Calculated properties

NiRh$_2$ScB in #123 by PET-OMat-S (machine-learned potential) → lowest optical phonon at the zone centre (negative if imaginary) 115.3 cm⁻¹
ZrTa$_2$Si$_3$C$_6$ in #156 by DFT-r2SCAN → lowest optical phonon at the zone centre (negative if imaginary) 26.13 cm⁻¹
As4 Ge2 K3 Rb1 in No. 8, uniaxial ε_[100] = +2%, ε⊥ = 0 by DFT-PBEsol → lowest optical phonon at the zone centre (negative if imaginary) 56.17 cm⁻¹
Hf$_2$NaN$_3$ in #164, (0001) biaxial strain, ε = +0.5% by DFT-r2SCAN → lowest optical phonon at the zone centre (negative if imaginary) 67.81 cm⁻¹
Sn$_3$WS$_6$Te$_2$ in #156, in the unit cell of WMo$_3$S$_6$Te$_2$ by r²SCAN+rVV10 → lowest optical phonon at the zone centre (negative if imaginary) 17.96 cm⁻¹
laitakarite (Bi$_4$Se$_3$) by rVV10 → lowest optical phonon at the zone centre (negative if imaginary) 25.45 cm⁻¹
Y2S2Se in Immm by DFT-PBEsol → lowest optical phonon at the zone centre (negative if imaginary) 57.55 cm⁻¹, mean electronic relative permittivity 6.567, mean lattice thermal conductivity at 300 K 7.276 W/(m K), mean lattice thermal conductivity at 300 K with a single isotope of each element 7.335 W/(m K), long-wavelength refractive index (mean over directions) 2.562
Heusler HfPd2Sn in Fm-3m by HISS+SOC → lowest optical phonon at the zone centre (negative if imaginary) 98.29 cm⁻¹